DFT results

Compound & Symmetry & Case & Functional & Mean Ag–neighbor distance (12 nearest neighbors) [angstrom] \\
\hline
AgPt & Pmmm, orthorhombic & 3 + 3 superlattice & DFT (PBEsol) & 2.824 \\
Co$_{2}$AgZn & C2/m, monoclinic & - & DFT (LDA) & 2.605 \\